{"compound": "gaseous CoCp(chd)", "system": "name: (1,3-cyclohexadiene)(cyclopentadienyl)cobalt", "method": "ωB97X-D3(BJ)", "Hirshfeld charge q(Co) [e]": 0.09, "Hirshfeld charge on the Cp ligand [e]": -0.02, "Hirshfeld charge on the 1,3-cyclohexadiene ligand [e]": -0.07}
{"compound": "gaseous CoH(iPr-amd)⁻", "system": "triplet, anion of: (N,N'-diisopropylacetamidinato)hydridocobalt", "method": "ωB97X-D3(BJ)", "Hirshfeld charge q(Co) [e]": -0.17, "Hirshfeld net atomic charge of the lone H substituent at the central Co [e]": -0.27, "Hirshfeld charge on the iPr-amd (N,N'-diisopropylacetamidinato) ligand [e]": -0.56, "Hirshfeld spin density on Co": 1.97, "spin population (Hirshfeld) of the terminal hydrogen attached to the central cobalt": 0.00, "Hirshfeld spin population on the N,N'-diisopropylacetamidinato ligand": 0.03}